Computed values

Compound, System, Theory, Remark, Result
"atomic Cl adsorbed on TiN(111), with a full layer of O in the places of the next N", coverage of 1.08 nm⁻², vdW-DF2, not checked against measurements; an idealized termination; a bond of the surface opens, adsorption energy (negative if bound) -3.91 eV; adsorption energy (against half a free Cl2 molecule) -2.78 eV
"(2,4-dimethylpentadienyl)(ethylcyclopentadienyl)ruthenium adsorbed on bare Mo(110)", "molecular adsorption, coverage 0.89 nm⁻²", r2SCAN+rVV10, "this method missed its lab check; partly dissociated, with a bond stretched by over 18%", adsorption energy (negative if bound) -3.60 eV
"AlMeCl2 adsorbed on Si0.5Ge0.5(100)-(2×1), with one H on each dimer atom", "molecular adsorption, coverage 0.82 nm⁻²", RPBE-D3//r2SCAN+rVV10, "not checked against measurements; one random arrangement of the alloy; counts from the monomer, though the vapour can be largely dimers", adsorption energy (negative if bound) -0.66 eV
NiCp2 adsorbed on Ni/Si-terminated NiSi(010) (axes b < a < c), -, r2SCAN+rVV10//rev-vdW-DF2, the same calculation in rev-vdW-DF2 missed its lab check, "adsorption energy (negative if bound) -2.06 eV; formation energy (against Ni(s), CH4(g) and H2(g)) 12.00 eV"
adsorbed Al(N(CH3)2)(C2H5)2 on the Al-terminated (110) facet of Al3Ti, -, r2SCAN+rVV10//rev-vdW-DF2, "the same calculation in rev-vdW-DF2 missed its lab check; some starts fell apart, so it may be short-lived", "adsorption energy (negative if bound) -1.98 eV; formation energy (against Al(s), CH4(g), NH3(g) and H2(g)) 3.07 eV"
"BuNH2 adsorbed on Si(100)-(2×1), with one Cl on each dimer atom", "molecular adsorption, coverage 0.85 nm⁻²", r2SCAN+rVV10, not checked against measurements, adsorption energy (negative if bound) -0.55 eV
CoCp(CO)2 adsorbed on Si-terminated CoSi2(111), -, rev-vdW-DF2, this method missed its lab check, "adsorption energy (negative if bound) -1.32 eV; formation energy (against Co(s), CH4(g), H2O(g) and H2(g)) 8.43 eV"
"FeCp2 adsorbed on hydroxylated α-Al2O3(0001), with 15.3 bridging OH per nm²", "molecular adsorption, coverage 0.73 nm⁻²", rev-vdW-DF2//r2SCAN+rVV10, not checked against measurements, adsorption energy (negative if bound) -0.62 eV
CH3OH adsorbed on Al/Co-terminated CoAl(110), -, optB88-vdW//rev-vdW-DF2, the same calculation in rev-vdW-DF2 missed its lab check, "adsorption energy (negative if bound) -0.66 eV; formation energy (against CH4(g), H2O(g) and H2(g)) 0.49 eV"
"CoCp(CO)2 adsorbed on fluorinated monoclinic HfO2(001), with 7.6 bridging F per nm²", "coverage 0.95 per nm², intact", RPBE-D3//r2SCAN+rVV10, "not checked against measurements; one of several forms of this termination; the surface is metastable, as it has a lower form", adsorption energy (negative if bound) -0.56 eV
CpH on Ru(10-15), -, optB88-vdW//rev-vdW-DF2, the same calculation in rev-vdW-DF2 missed its lab check, adsorption energy (negative if bound) -2.75 eV; formation energy (against CH4(g) and H2(g)) 3.22 eV
N2 on O/Rh(111) at an O precoverage of 9.9 atoms/nm², surface cell area 1.01 nm², rev-vdW-DF2, this method missed its lab check on clean surfaces; the search may have missed a lower arrangement of the layer, adsorption energy (negative if bound) -0.13 eV
SiCl3CH3 on Si-terminated tetragonal MoSi2(112), -, RPBE//rev-vdW-DF2, the same calculation in rev-vdW-DF2 missed its lab check, "adsorption energy (negative if bound) 0.21 eV; formation energy (against CH4(g), SiH4(g), HCl(g) and H2(g)) -1.75 eV"
H2 adsorbed on α-cristobalite SiO2(101) with 4.9 Si-CH3 per nm², "coverage 0.61 per nm², intact", HSE06-D3//r2SCAN+rVV10, not checked against measurements, adsorption energy (negative if bound) -0.08 eV
HCOOH_ads on cobalt (0001), -, optB88-vdW//rev-vdW-DF2, the same calculation in rev-vdW-DF2 missed its lab check, "adsorption energy (negative if bound) -0.69 eV; formation energy (against H2O(g), CH4(g) and H2(g)) 1.22 eV"
"N2H4 adsorbed on W(110), with half a layer of O in threefold hollows (2×1)", "coverage 0.88 per nm², intact", RPBE, not checked against measurements, adsorption energy (negative if bound) -0.61 eV
cyclo[CH2CH2CH2CHCH] adsorbed on Si/Ti-terminated C54-TiSi2(131) (axes a < b < c), -, RPBE//rev-vdW-DF2, the same calculation in rev-vdW-DF2 missed its lab check, adsorption energy (negative if bound) -0.19 eV; formation energy (against CH4(g) and H2(g)) 5.18 eV
GeH4 adsorbed on bare NiAl(110), "coverage 1.08 per nm², intact", vdW-DF2, "the same calculation in r2SCAN+rVV10 missed its lab check; at best metastable, as a reacted form is lower in r2SCAN+rVV10", adsorption energy (negative if bound) -0.18 eV
SiCl4 on a-Si3N4 with 4.3 F and 4.3 NH per nm², "molecular adsorption, coverage 0.86 nm⁻²", r2SCAN+rVV10, "not checked against measurements; one small patch, and a learned potential made the glass; the surface is metastable, as it has a lower form", adsorption energy (negative if bound) -0.47 eV
hydroxylated monoclinic ZrO2(-111) (4.5 bridging OH per nm²) with adsorbed GeH4, "molecular adsorption, coverage 0.75 nm⁻²", ωB97M-V//r2SCAN+rVV10, not checked against measurements, adsorption energy (negative if bound) -0.45 eV
atomic hydrogen on the bare Nb(110) surface, coverage of 0.81 nm⁻², vdW-DF2, the same calculation in r2SCAN+rVV10 missed its lab check, adsorption energy (negative if bound) -3.20 eV; adsorption energy (against half a free H2 molecule) -0.75 eV
BHCl2_ads on iridium (111), -, r2SCAN+rVV10//rev-vdW-DF2, "the same calculation in rev-vdW-DF2 missed its lab check; some starts fell apart, so it may be short-lived", "adsorption energy (negative if bound) -1.61 eV; formation energy (against HCl(g), BH3(g) and H2(g)) -3.39 eV"
Cl2/amorphous InGaZnO4 adsorption system with a bare substrate, "molecular adsorption, coverage 0.86 nm⁻²", rev-vdW-DF2//r2SCAN+rVV10, "not checked against measurements; partly dissociated, with a bond stretched by over 18%; one small patch, and a learned potential made the glass; at best metastable, as a reacted form is lower in r2SCAN+rVV10", adsorption energy (negative if bound) -0.89 eV
CH3NNH_ads on platinum (111), -, r2SCAN+rVV10//rev-vdW-DF2, the same calculation in rev-vdW-DF2 missed its lab check, "adsorption energy (negative if bound) -1.98 eV; formation energy (against CH4(g), NH3(g) and H2(g)) 2.22 eV"
"atomic Cl adsorbed on GaN(0001), with three F for every four top Ga atoms", coverage 0.95 per nm², RPBE-D3//r2SCAN+rVV10, "not checked against measurements; a self-trapped state could be lower; the gap nearly closes, so it's sensitive to the cell and method; the slab has an unscreened polarization field; a bond of the surface opens", adsorption energy (negative if bound) -1.51 eV; adsorption energy (against half a free Cl2 molecule) -0.22 eV
PH3 on an initially clean (10-10) surface of AlN, "molecular adsorption, coverage 1.08 nm⁻²", r2SCAN+rVV10, not checked against measurements, adsorption energy (negative if bound) -1.13 eV